{"formula": "PdTl2F6", "sg": "No. 225", "case": "ε_[110] = -1.5%, uniaxial", "xc": "DFT (PBEsol)", "remark": "without LO-TO splitting", "top optical phonon [cm-1]": 586}
{"formula": "Nb2Ru", "sg": "No. 139", "xc": "hybrid DFT (HSE06)", "remark": "without LO-TO splitting", "top optical phonon [cm-1]": 280}